DFT results

Within RPBE, a Mo-vacancy complex (MoAl–VAl) in Al (in the energetically most favorable arrangement on its migration route) (remark: the same calculation in PBEsol missed its lab check) is found to have a lowest principal value of the elastic dipole (positive if it expands the crystal) of -5.8 eV, a middle principal value of the elastic dipole (positive if it expands the crystal) of -4.9 eV and a highest principal value of the elastic dipole (positive if it expands the crystal) of -4.9 eV.

Within r2SCAN, a Zn atom (neighbours O at 1.94, 1.94 and 1.99 Å; nearest metal Zn at 2.63 Å; 1.73 Å from the defect) at an O vacancy (charge +1; the missing O was bonded to 3 Zn; nearest metals Zn at 1.7 Å, Zn at 1.8 Å, Zn at 2.1 Å, Zn at 2.9 Å and Zn at 3.2 Å) in amorphous In-Zn oxide (In:Zn = 1:2) (remark: a learned potential made the glass; it may ionize in a larger cell; this form is never the stable one in HSE06) is found to have a net s spin on the atom (in its PAW sphere) of 0.051 electrons, a net p spin on the atom (in its PAW sphere) of 0.053 electrons and a net d spin on the atom (in its PAW sphere) of 0.007 electrons.

Within HSE06 on r2SCAN geometries, an In atom (bonded to 5 O; to 6 O without the defect; 2.45 Å from the defect) at an O vacancy (charge +2; the missing O was bonded to 2 In and 2 Ga; nearest metals Ga at 2.2 Å, In at 2.3 Å, In at 2.5 Å, Ga at 2.8 Å and Zn at 3.3 Å) in a-In–Ga–Zn–O with cation ratio In:Ga:Zn = 4:1:1 (remark: such values missed their lab check, which had only other elements; a learned potential made the glass; includes a lasting rearrangement of the glass) is found to have a quadrupole coupling C_Q of ¹¹⁵In of 247 MHz.

A Zn atom (neighbours O at 1.94, 1.98, 2.17 and 2.26 Å; nearest metal Ga at 2.72 Å; 2.15 Å from the defect) at an O vacancy (charge +1; the missing O was bonded to 1 In, 1 Ga and 2 Zn; nearest metals Zn at 2.2 Å, Ga at 2.3 Å, In at 2.5 Å, Zn at 2.7 Å and Zn at 2.9 Å) in a-In–Ga–Zn–O with cation ratio In:Ga:Zn = 1:1:2 was studied in r2SCAN (remark: a learned potential made the glass; this form is never the stable one in HSE06), where its net s spin on the atom (in its PAW sphere) equals 0.024 electrons, its net p spin on the atom (in its PAW sphere) equals 0.026 electrons and its net d spin on the atom (in its PAW sphere) equals 0.024 electrons.

Within transition-state theory on r2SCAN+rVV10, the reaction Zn(C2H5)2(g) → ZnC2H5* + C2H5* (dissociative adsorption; ZnC2H5 goes to the P atom and C2H5 to the In atom) at two bonded surface atoms (bare In and bare P) on clean InP(111)A-2×2 (1.80 nm² cell) (remark: this method missed its lab check on barriers) is found to have a log10 of the rate constant of crossing the barrier in s⁻¹ (from the adsorbed state, 400 °C) of 11.5, a log10 of the rate constant of crossing the barrier in s⁻¹ (from the adsorbed state, 550 °C) of 11.6 and a log10 of the rate constant of crossing the barrier in s⁻¹ (from the adsorbed state, 700 °C) of 11.7.

Within rev-vdW-DF2//r2SCAN+rVV10, Cl2 adsorbed on bare β-Ga2O3(010) (coverage 0.73 per nm², intact) (remark: not checked against measurements; the surface is metastable, as it has a lower form; at best metastable, as a reacted form is lower in r2SCAN+rVV10) is found to have an adsorption energy (negative if bound) of -0.77 eV.

Migration of the Ti interstitial in Hf1 N1 (Fm-3m, No. 225) was studied in r2SCAN (remark: not checked against measurements), where its migration barrier (in all three dimensions) equals 0.82 eV and its solution energy at the highest saddle (against bulk Ti) equals 10.06 eV.

The band of the O-H stretch of OH bonded to Hf (one mode per cell) at the reacting site after the step (O)2HfCl2* + H2O → (O)2HfCl(OH)* + HCl (earlier: HfCl4 binds at O-H and loses Cl as HCl, then the grafted group loses Cl as HCl to another O-H) on hydroxylated m-HfO2(-111) (2.3 terminal OH and 2.3 μ-OH per nm²) (lateral cell size 1.3 nm²) was studied in PBEsol (remark: not checked against measurements; the product may have lower forms; rough, from few k-points), where its infrared intensity (per cell, summed over both in-plane directions) equals 10 km/mol.

Within r2SCAN+rVV10//rev-vdW-DF2, CCHC(CC)CHCHCC adsorbed on Ru(0001) already carrying 7.9 O adatoms per square nanometre (simulation cell of 1.02 nm² in the surface plane) (remark: the same calculation in rev-vdW-DF2 missed its lab check on clean surfaces) is found to have a formation energy (against CH4(g) and H2(g)) of 14.20 eV and a change in adsorption energy from the clean surface (positive if weaker) of 3.25 eV.

Within PBEsol, LuNiB4 (Pbam) (r2SCAN structure, axes c < a < b) is found to have a ballistic conductance per area (across the (111) plane) of 0.538 ×10¹⁵ S/m².

Within r2SCAN with semicore states, an O atom (bonded to 1 In, 1 Ga and 1 Zn at 1.87 to 2.09 Å) in non-crystalline InGaZnO4 (pristine, quenched model 1) (remark: such values missed their lab check; a learned potential made the glass) is found to have a quadrupole coupling C_Q of ¹⁷O of 4.30 MHz.

Within HSE06 (partly with r2SCAN force constants) + T-matrix and Boltzmann transport, Zr on Si's site in 4H-SiC (P63mc) (4H polytype, quasi-cubic (k) Si site, neutral, 1e20 defects/cm³, averaged over directions) (remark: the same calculation in r2SCAN missed its lab check; from a small supercell, whose images affect the defect strongly) is found to have a lattice thermal conductivity at 300 K (free paths limited by boundaries to 20 nm) of 26.2 W/(m K), a lattice thermal conductivity at 300 K (free paths limited by boundaries to 100 nm) of 55.2 W/(m K) and a lattice thermal conductivity at 300 K (free paths limited by boundaries to 1000 nm) of 88.3 W/(m K).